{"formula": "HfWO5", "sg": "No. 12", "case": "+1% [001] uniaxial strain", "xc": "DFT-r2SCAN", "orientationally averaged effective hole mass (harmonic average) [m0]": 2.119, "strain energy E_s [meV/atom]": 0.643, "tension-positive uniaxial stress [GPa]": 1.507}
{"formula": "Sr2Cu2ZnO2Se2", "sg": "No. 139", "xc": "MACE-MPA-0 (machine-learned potential)", "V/N [Å3/atom]": 17.3}